Computed values

Rb2TeO2F4 (I4/m, no. 87) (-2.4% [001] uniaxial strain, lateral dimensions fixed) was studied in PBEsol, where its lowest ω_opt(Γ) (< 0 if imaginary) equals 61.36 cm-1, its mean high-frequency relative permittivity equals 2.228, its direction-averaged n(0) equals 1.492 and its Δn (n_e − n_o) equals 0.045.
intermetallic WMoRu2 (I4/mmm, no. 139) was studied in PET-OMAD-S (machine-learned potential), where its lowest ω_opt(Γ) (< 0 if imaginary) equals 128.2 cm-1.
Ag2ZnGeSeTe3 (Cm) was studied in r2SCAN, where its lowest ω_opt(Γ) (< 0 if imaginary) equals 31.84 cm-1.
Sn3Ge2Si3 (P3m1, no. 156) (at 1.5 gigapascals) was studied in PBEsol, where its lowest ω_opt(Γ) (< 0 if imaginary) equals 30.39 cm-1.
In4Sb3Bi (Amm2, no. 38) was studied in SOGGA, where its lowest ω_opt(Γ) (< 0 if imaginary) equals 27.22 cm-1.
strontium tin iodide (Sr2SnI6) (C2/m, no. 12) was studied in rVV10, where its lowest ω_opt(Γ) (< 0 if imaginary) equals 18.31 cm-1.
calcium iridium germanide (CaIr2Ge2) (I4/mmm, no. 139) was studied in HSE06, where its lowest ω_opt(Γ) (< 0 if imaginary) equals 120.8 cm-1.
Within r2SCAN+D3(BJ), YNiNS (R-3m) is found to have a lowest ω_opt(Γ) (< 0 if imaginary) of 46.50 cm-1.
In2Si2S3O3 (P1, no. 1) (+2% [001] uniaxial strain, lateral dimensions fixed) was studied in PET-MAD-S 1.6 (machine-learned potential), where its lowest ω_opt(Γ) (< 0 if imaginary) equals 47.67 cm-1.
Within PBEsol, BeZn3S2Se2 (Cmm2) (+1% biaxial strain in the (001) plane, other dimensions held) is found to have a lowest ω_opt(Γ) (< 0 if imaginary) of 79.79 cm-1, a mean high-frequency relative permittivity of 6.463 and a direction-averaged n(0) of 2.542.
BeCdO2 (I-42d) (at 6 GPa) was studied in PBEsol, where its lowest ω_opt(Γ) (< 0 if imaginary) equals 120.2 cm-1, its mean high-frequency relative permittivity equals 4.711, its direction-averaged n(0) equals 2.170 and its Δn (n_e − n_o) equals -0.011.
intermetallic ZnAg3 (Pm-3m, no. 221) was studied in HSE06, where its lowest ω_opt(Γ) (< 0 if imaginary) equals 98.08 cm-1.
Within PBEsol, rubidium silver titanium fluoride (RbAgTiF6) (P312, no. 149) (lattice fixed to that of KAgTiF6) is found to have a lowest ω_opt(Γ) (< 0 if imaginary) of -39.03 cm-1, a mean high-frequency relative permittivity of 2.414, a direction-averaged n(0) of 1.554 and a Δn (n_e − n_o) of -0.127.
lanthanum gold selenide (LaAuSe2) (C2/m, no. 12) (-3% biaxial strain in (001), no Poisson relaxation) was studied in r2SCAN, where its lowest ω_opt(Γ) (< 0 if imaginary) equals 32.58 cm-1, its mean high-frequency relative permittivity equals 7.409 and its direction-averaged n(0) equals 2.722.
Within PET-OMAD-S (machine-learned potential), Hg3Zn2SeTe4 (R3m) is found to have a lowest ω_opt(Γ) (< 0 if imaginary) of 16.04 cm-1.
In3GaAsSb3 (R3m, no. 160) (lattice fixed to that of In3GaPSb3) was studied in PBEsol, where its lowest ω_opt(Γ) (< 0 if imaginary) equals 26.53 cm-1.
Within PET-OMAD-S+D3(BJ) (machine-learned potential), GeHfO4 (Cmmm, no. 65) is found to have a lowest ω_opt(Γ) (< 0 if imaginary) of 99.73 cm-1.
Within PBEsol, NaAgCdSiS2Se2 (P1) is found to have a lowest ω_opt(Γ) (< 0 if imaginary) of 38.37 cm-1, a mean high-frequency relative permittivity of 6.189 and a direction-averaged n(0) of 2.488.
cadmium nitride (P-3m1, no. 164) was studied in r2SCAN, where its lowest ω_opt(Γ) (< 0 if imaginary) equals 76.84 cm-1.
CoGe (Pnma) was studied in PET-OMAD-S (machine-learned potential), where its lowest ω_opt(Γ) (< 0 if imaginary) equals 105.8 cm-1.
Within r2SCAN, hafnium tantalum niobium germanide (Hf2TaNbGe2) (Immm, no. 71) (sheared by +1.5% between the [001] and [010] axes) is found to have a lowest ω_opt(Γ) (< 0 if imaginary) of 92.30 cm-1.
Within EAM (force field), intermetallic MoNiCuAl (F-43m, no. 216) is found to have a lowest ω_opt(Γ) (< 0 if imaginary) of 162.3 cm-1.
Na2ZnSiS2Se2 (Fmm2) was studied in PET-OMAD-S (machine-learned potential), where its lowest ω_opt(Γ) (< 0 if imaginary) equals 54.56 cm-1.
intermetallic SrCuNiZn2 (Cmcm, no. 63) (lattice fixed to that of SrNiAuZn2) was studied in r2SCAN, where its lowest ω_opt(Γ) (< 0 if imaginary) equals 48.64 cm-1.
AgHI2 (I4/mcm, no. 140) was studied in r2SCAN+D4, where its lowest ω_opt(Γ) (< 0 if imaginary) equals -50.86 cm-1, its mean high-frequency relative permittivity equals 6.064 and its direction-averaged n(0) equals 2.462.
Within HSEsol, intermetallic SrMg2Au (Cmcm, no. 63) is found to have a lowest ω_opt(Γ) (< 0 if imaginary) of 52.75 cm-1.
Mg4S2SeTe (Amm2, no. 38) was studied in PBEsol, where its lowest ω_opt(Γ) (< 0 if imaginary) equals 45.90 cm-1.
Within SevenNet-l3i5+D3(BJ) (machine-learned potential), AlSeI (C2/m, no. 12) is found to have a lowest ω_opt(Γ) (< 0 if imaginary) of 33.07 cm-1.
Within WC, YPdP (P63/mmc) is found to have a lowest ω_opt(Γ) (< 0 if imaginary) of -26.59 cm-1.
Within PET-MAD-S 1.6 (machine-learned potential), CsLi2Sb (R-3m) is found to have a lowest ω_opt(Γ) (< 0 if imaginary) of 35.51 cm-1.
Within PBEsol, cubic magnesium silicide ((111) in-plane biaxial strain of -1%) is found to have a lowest ω_opt(Γ) (< 0 if imaginary) of 264.4 cm-1.
Within SevenNet-l3i5 (machine-learned potential), K3AuO2 (Ibam) is found to have a lowest ω_opt(Γ) (< 0 if imaginary) of 28.02 cm-1.